Computed values

Calculations on the HF2⁻-induced splitting of the Si–N bond of the water-solvated silicon nitride cluster SiH(OH)2-NHSiH3 (3 additional explicit H₂O, etchant at 1 mol L⁻¹, associative reaction path) with r2SCAN-D4/SMD//B3LYP-D4 (remark: this method missed its lab check; ωB97M-V's Si-N barriers are far below those from measured etch rates) yield a Gibbs free energy of activation ΔG‡ at 25 °C for the greatest climb from the reactants or any previously reached minimum of 39.7 kJ mol⁻¹ and a log10(k_Eyring/s⁻¹) per bond at 25 °C with 1 mol/L etchant of 5.8.
Calculations on a free-standing (100) film of 6 cation layers cut from body-centred tetragonal (P42/mnm) GaN (indexed on a 5.5 × 5.5 × 3.2 Å cell, 2×1 cell, with 2 HF taken up on each face per 35 Å² cell) with one-shot HSE06 on r2SCAN+rVV10 orbitals and geometries (remark: not checked against measurements; sensitive to the arrangement of H; the k-mesh can miss a band edge) yield a VBM depth below the mean vacuum level of the two faces of 8.71 eV, an electron affinity averaged over both surfaces of 5.26 eV and a computed energy band gap (counting any surface states) of 3.5 eV.